PBEsol (partly with r2SCAN force constants) + T-matrix and Boltzmann transport run on 4H-silicon carbide [P6₃mc], substitutional Pt on the Si site (PtSi), 4H, Si(h) site, charge state -1, 3 unpaired electrons, free-carrier scattering neglected, directionally averaged (remark: the same calculation in r2SCAN missed its lab check on dopants that give free carriers; the defect's scattering is probably a little low; leaves out scattering by the defect's spin or reorientation; from a small supercell, whose images affect the defect strongly) finished: defect concentration at which κ_latt(300 K) is 10% below its defect-free value = 1.6e+18 cm^-3, defect concentration at which κ_latt(300 K) is 50% below its defect-free value = 3.1e+19 cm^-3
PBEsol (partly with r2SCAN force constants) + T-matrix and Boltzmann transport run on aluminum nitride (AlN), substitutional Pb on the Al site (PbAl), q = +1, w/o free-carrier scattering, directional avg. (remark: the same calculation in r2SCAN missed its lab check on dopants that give free carriers; the defect's scattering is probably a little low; from a small supercell, whose images affect the defect strongly) finished: defect concentration at which κ_latt(300 K) is 10% below its defect-free value = 1.4e+18 cm^-3, defect concentration at which κ_latt(300 K) is 50% below its defect-free value = 4.1e+19 cm^-3
PBEsol (partly with r2SCAN force constants) + T-matrix and Boltzmann transport run on silicon (Si), N interstitial (Nᵢ), q = +1, without phonon-carrier scattering (remark: the same calculation in r2SCAN missed its lab check on dopants that give free carriers; from a small supercell, whose images affect the defect strongly; rough, as an atom is too loosely held to be harmonic) finished: defect concentration at which κ_latt(300 K) is 10% below its defect-free value = 3.1e+18 cm^-3, defect concentration at which κ_latt(300 K) is 50% below its defect-free value = 6.5e+19 cm^-3
r2SCAN + T-matrix and Boltzmann transport run on α-aluminum oxide, As interstitial (Asᵢ), q = +3, w/o free-carrier scattering, directional avg. (remark: this method missed its lab check on dopants that give free carriers; the defect's scattering is probably a little low) finished: defect concentration at which κ_latt(300 K) is 10% below its defect-free value = 1.5e+19 cm^-3, defect concentration at which κ_latt(300 K) is 50% below its defect-free value = 2.5e+20 cm^-3
HSE06 (partly with r2SCAN force constants) + T-matrix and Boltzmann transport run on rhombohedral indium gallium zinc oxide (ZnInGaO₄) [R3m], substitutional Hf on the Zn site (HfZn), ordered structure, charge state +2, phonon-carrier scattering neglected, directionally averaged (remark: the same calculation in r2SCAN missed its lab check on dopants that give free carriers; the defect's scattering is probably a little low; the real, disordered material conducts heat much less well) finished: defect concentration at which κ_latt(300 K) is 10% below its defect-free value = 3.2e+19 cm^-3, defect concentration at which κ_latt(300 K) is 50% below its defect-free value = 6.4e+20 cm^-3
HSE06 (partly with r2SCAN force constants) + T-matrix and Boltzmann transport run on zinc blende aluminium phosphide, substitutional Cl on the P site (ClP), q = +2, without phonon-carrier scattering (remark: the same calculation in r2SCAN missed its lab check on dopants that give free carriers; the defect's scattering is probably a little low) finished: defect concentration at which κ_latt(300 K) is 10% below its defect-free value = 3.8e+18 cm^-3, defect concentration at which κ_latt(300 K) is 50% below its defect-free value = 8.9e+19 cm^-3
r2SCAN + T-matrix and Boltzmann transport run on zinc blende Ge₀.₅Si₀.₅ [F-43m], substitutional vanadium on the Si site, modeled as ordered, net defect charge -1 e, N↑ − N↓ = 2, scattering by free carriers omitted (remark: this method missed its lab check on dopants that give free carriers; leaves out scattering by the defect's spin or reorientation; the real, disordered material conducts heat much less well) finished: defect concentration at which κ_latt(300 K) is 10% below its defect-free value = 3.4e+18 cm^-3, defect concentration at which κ_latt(300 K) is 50% below its defect-free value = 5.5e+19 cm^-3
HSE06 (partly with r2SCAN force constants) + T-matrix and Boltzmann transport run on gallium(III) nitride (GaN), substitutional S on the N site (SN), q = +1, w/o free-carrier scattering, directional avg. (remark: the same calculation in r2SCAN missed its lab check on dopants that give free carriers; the defect's scattering is probably a little low) finished: defect concentration at which κ_latt(300 K) is 10% below its defect-free value = 1.7e+19 cm^-3, defect concentration at which κ_latt(300 K) is 50% below its defect-free value = 3e+20 cm^-3
PBEsol (partly with r2SCAN force constants) + T-matrix and Boltzmann transport run on gallium(III) arsenide (GaAs), substitutional C on the Ga site (CGa), q = -1, without phonon-carrier scattering (remark: the same calculation in r2SCAN missed its lab check on dopants that give free carriers; the defect's scattering is probably a little low; from a small supercell, whose images affect the defect strongly; the force constants are rough) finished: defect concentration at which κ_latt(300 K) is 10% below its defect-free value = 1.5e+19 cm^-3, defect concentration at which κ_latt(300 K) is 50% below its defect-free value = 2.1e+20 cm^-3
HSE06 (partly with r2SCAN force constants) + T-matrix and Boltzmann transport run on diamond-cubic Ge [Fd-3m], Zn on Ge's site, charge -2, no free-carrier scattering (remark: the same calculation in r2SCAN missed its lab check on dopants that give free carriers) finished: defect concentration at which κ_latt(300 K) is 10% below its defect-free value = 2.4e+19 cm^-3, defect concentration at which κ_latt(300 K) is 50% below its defect-free value = 4.9e+20 cm^-3
HSE06 (partly with r2SCAN force constants) + T-matrix and Boltzmann transport run on C [Fd-3m], Te on C's site, charge +2, no free-carrier scattering (remark: the same calculation in r2SCAN missed its lab check on dopants that give free carriers; from a small supercell, whose images affect the defect strongly) finished: defect concentration at which κ_latt(300 K) is 10% below its defect-free value = 9.9e+17 cm^-3, defect concentration at which κ_latt(300 K) is 50% below its defect-free value = 1.6e+19 cm^-3
HSE06 (partly with r2SCAN force constants) + T-matrix and Boltzmann transport run on cubic boron arsenide, substitutional H on the As site (HAs), charge state -1, 1 unpaired electron, off-center H, free-carrier scattering neglected (remark: the same calculation in r2SCAN missed its lab check on dopants that give free carriers; leaves out scattering by the defect's spin or reorientation) finished: defect concentration at which κ_latt(300 K) is 10% below its defect-free value = 2.9e+17 cm^-3, defect concentration at which κ_latt(300 K) is 50% below its defect-free value = 2.9e+18 cm^-3
PBEsol (partly with r2SCAN force constants) + T-matrix and Boltzmann transport run on α-gallium(III) oxide [R-3c], substitutional P on the O site (PO), q = -1, w/o free-carrier scattering, directional avg. (remark: the same calculation in r2SCAN missed its lab check on dopants that give free carriers; the defect's scattering is probably a little low) finished: defect concentration at which κ_latt(300 K) is 10% below its defect-free value = 3.7e+19 cm^-3, defect concentration at which κ_latt(300 K) is 50% below its defect-free value = 6.6e+20 cm^-3
PBEsol (partly with r2SCAN force constants) + T-matrix and Boltzmann transport run on cassiterite (stannic oxide), substitutional B on the Sn site (BSn), B shifted off its lattice site (interstitial-like, adjacent vacancy), net defect charge -1, no phonon scattering by carriers, direction-averaged (remark: the same calculation in r2SCAN missed its lab check on dopants that give free carriers; the defect's scattering is probably a little low) finished: defect concentration at which κ_latt(300 K) is 10% below its defect-free value = 1.2e+19 cm^-3, defect concentration at which κ_latt(300 K) is 50% below its defect-free value = 1.7e+20 cm^-3
HSE06 (partly with r2SCAN force constants) + T-matrix and Boltzmann transport run on zinc-blende GaP [F-43m], vacancy on Ga's site, charge -3, no free-carrier scattering (remark: the same calculation in r2SCAN missed its lab check on dopants that give free carriers; the defect's scattering is probably a little low; the change in the bonds probably reaches beyond the atoms calculated; from a small supercell, whose images affect the defect strongly; a lower structure may have been missed; this charge state may not be the stable one) finished: defect concentration at which κ_latt(300 K) is 10% below its defect-free value = 2e+18 cm^-3, defect concentration at which κ_latt(300 K) is 50% below its defect-free value = 2.6e+19 cm^-3
PBEsol (partly with r2SCAN force constants) + T-matrix and Boltzmann transport run on β-silicon nitride, H interstitial (Hᵢ), q = -1, w/o free-carrier scattering, directional avg. (remark: the same calculation in r2SCAN missed its lab check on dopants that give free carriers; the defect's scattering is probably a little low; this method makes the pure crystal's conductivity far too high; a defect's relative effect may be much too large) finished: defect concentration at which κ_latt(300 K) is 10% below its defect-free value = 2e+19 cm^-3, defect concentration at which κ_latt(300 K) is 50% below its defect-free value = 2.9e+20 cm^-3